{"formula": "amorphous Ga-Zn oxide (Ga:Zn = 5:1)", "case": "O atom (bonded to 2 Ga and 1 Zn; 2.07 Å from the defect) at an O vacancy (charge +2; the missing O was bonded to 3 Ga; nearest metals Ga at 1.5 Å, Ga at 2.0 Å, Ga at 2.8 Å, Ga at 3.0 Å and Ga at 3.4 Å)", "xc": "r2SCAN", "remark": "not checked against measurements; a learned potential made the glass; without the cell's charged background, about 0.2 eV higher per unit of positive charge; with the core hole its sign may differ", "O 1s binding energy shift in the initial-state approximation, relative to the O mean in the pristine film [eV]": -0.22, "initial-state chemical shift of the O 1s XPS binding energy from the same atom's defect-free value [eV]": -0.44}
{"formula": "non-crystalline In-Ga oxide of metal composition In:Ga = 1:2", "case": "O atom (bonded to 2 Ga; 3.58 Å from the defect) at an O vacancy (charge +2; the missing O was bonded to 2 In and 1 Ga; nearest metals In at 2.2 Å, In at 2.3 Å, Ga at 2.8 Å, Ga at 3.3 Å and Ga at 3.5 Å)", "xc": "r2SCAN", "remark": "not checked against measurements; a learned potential made the glass; includes a lasting rearrangement of the glass; without the cell's charged background, about 0.2 eV higher per unit of positive charge; with the core hole its sign may differ", "O 1s binding energy shift in the initial-state approximation, relative to the O mean in the pristine film [eV]": -1.23, "initial-state chemical shift of the O 1s XPS binding energy from the same atom's defect-free value [eV]": -0.26}
{"formula": "non-crystalline In–Ga–Zn oxide with [In]:[Ga]:[Zn] = 1:4:1", "case": "O atom (neighbours Ga at 1.86 Å (which has 5 O), Ga at 1.87 Å (5 O), Ga at 1.94 Å (5 O); 2.64 Å from the defect) at an O vacancy (charge 0; the missing O was bonded to 1 In, 1 Ga and 1 Zn; nearest metals In at 2.3 Å, Zn at 2.3 Å, Ga at 2.6 Å, Ga at 2.6 Å and Zn at 3.2 Å)", "xc": "r2SCAN", "remark": "not checked against measurements; a learned potential made the glass; it may ionize in a larger cell; includes a lasting rearrangement of the glass; with the core hole its sign may differ", "O 1s binding energy shift in the initial-state approximation, relative to the O mean in the pristine film [eV]": -0.76, "initial-state chemical shift of the O 1s XPS binding energy from the same atom's defect-free value [eV]": -0.63}
{"formula": "non-crystalline In-Ga oxide of metal composition In:Ga = 1:5", "case": "O atom (bonded to 1 In and 2 Ga; 3.04 Å from the defect) at interstitial H (charge +1; as a hydroxyl; nearest metals Ga at 2.5 Å, Ga at 2.6 Å, In at 2.8 Å, Ga at 2.8 Å and In at 2.9 Å)", "xc": "r2SCAN", "remark": "not checked against measurements; a learned potential made the glass; without the cell's charged background, about 0.2 eV higher per unit of positive charge; with the core hole its sign may differ", "O 1s binding energy shift in the initial-state approximation, relative to the O mean in the pristine film [eV]": -0.02, "initial-state chemical shift of the O 1s XPS binding energy from the same atom's defect-free value [eV]": 0.25}
{"formula": "non-crystalline In-Ga oxide of metal composition In:Ga = 2:1", "case": "O atom (bonded to 3 In and 1 Ga; 2.55 Å from the defect) at an O vacancy holding one H (charge -1; as H on metal; the missing O was bonded to 2 In and 1 Ga; nearest metals Ga at 1.9 Å, In at 2.2 Å, In at 2.3 Å, In at 3.0 Å and In at 3.6 Å)", "xc": "r2SCAN", "remark": "not checked against measurements; a learned potential made the glass; it may ionize in a larger cell; metals trap two of the electrons, and in HSE06 such forms are almost never as stable as charge +1; includes a lasting rearrangement of the glass; without the cell's charged background, about 0.2 eV higher per unit of positive charge; with the core hole its sign may differ", "O 1s binding energy shift in the initial-state approximation, relative to the O mean in the pristine film [eV]": 0.47, "initial-state chemical shift of the O 1s XPS binding energy from the same atom's defect-free value [eV]": 0.47}
{"formula": "non-crystalline In–Ga–Zn oxide with [In]:[Ga]:[Zn] = 1:2:1", "case": "O atom (bonded to 1 In, 1 Ga and 1 Zn; to 2 In, 1 Ga and 1 Zn without the defect; 3.68 Å from the defect) at interstitial H (charge -1; as a hydroxyl; nearest metals Zn at 2.5 Å, Ga at 2.5 Å, Ga at 2.6 Å, Zn at 2.9 Å and Ga at 3.1 Å)", "xc": "r2SCAN", "remark": "not checked against measurements; a learned potential made the glass; it may ionize in a larger cell; metals trap two of the electrons, and in HSE06 such forms are almost never as stable as charge +1; includes a lasting rearrangement of the glass; without the cell's charged background, about 0.2 eV higher per unit of positive charge; with the core hole its sign may differ", "O 1s binding energy shift in the initial-state approximation, relative to the O mean in the pristine film [eV]": 0.30, "initial-state chemical shift of the O 1s XPS binding energy from the same atom's defect-free value [eV]": 0.42}
{"formula": "non-crystalline In–Ga–Zn oxide with [In]:[Ga]:[Zn] = 2:1:1", "case": "O atom (bonded to 1 In, 1 Ga and 1 Zn; 3.53 Å from the defect) at an O vacancy with one H 3.7 Å away (charge -1; as H on metal; the missing O was bonded to 1 In, 1 Ga and 1 Zn; the metals nearest to the vacant site are In at 2.2 Å, In at 2.6 Å, Ga at 3.3 Å, Zn at 3.6 Å and Ga at 3.8 Å)", "xc": "r2SCAN", "remark": "not checked against measurements; a learned potential made the glass; it may ionize in a larger cell; metals trap two of the electrons, and in HSE06 such forms are almost never as stable as charge +1; includes a lasting rearrangement of the glass; without the cell's charged background, about 0.2 eV higher per unit of positive charge; with the core hole its sign may differ", "O 1s binding energy shift in the initial-state approximation, relative to the O mean in the pristine film [eV]": -0.32, "initial-state chemical shift of the O 1s XPS binding energy from the same atom's defect-free value [eV]": -0.04}
{"formula": "amorphous Ga-Zn oxide (Ga:Zn = 2:1)", "case": "O atom (bonded to 2 Ga and 1 Zn; 3.01 Å from the defect) (the higher in shift of 2 such) at an O vacancy holding one H (charge +1; as H on metal; the missing O was bonded to 2 Ga and 1 Zn; nearest metals Ga at 1.7 Å, Zn at 3.0 Å, Ga at 3.0 Å, Ga at 3.2 Å and Ga at 3.5 Å)", "xc": "r2SCAN", "remark": "not checked against measurements; a learned potential made the glass; includes a lasting rearrangement of the glass; without the cell's charged background, about 0.2 eV higher per unit of positive charge; with the core hole its sign may differ", "O 1s binding energy shift in the initial-state approximation, relative to the O mean in the pristine film [eV]": 0.29, "initial-state chemical shift of the O 1s XPS binding energy from the same atom's defect-free value [eV]": 0.33}